Calculated properties

| Formula | System | Functional | Result |
|---|---|---|---|
| wurtzite AlN co-doped with Sr (12.5% of cation sites) and Hf (12.5% of cation sites) | cell and ions relaxed to zero stress, single Al36Sr6Hf6N48 SQS cell | r2SCAN+rVV10 | Q_Bader(Al), mean 2.48 e; Q_Bader(Hf), mean 2.31 e; Q_Bader(Sr), mean 1.41 e; Q_Bader(N), mean -2.33 e |
| HfO2 + 12.5 at.% Al (cation basis), orthorhombic Pbca, antipolar, with 3.12% of O sites empty to balance the dopant charge | polar-phase (001) in-plane lattice, ε_∥ = 0%, this phase in its lowest-energy epitaxial orientation, single quasirandom Hf28Al4O62 supercell | r2SCAN+rVV10 | Q_Bader(Al), mean 2.59 e; Q_Bader(Hf), mean 2.72 e; Q_Bader(O), mean -1.40 e |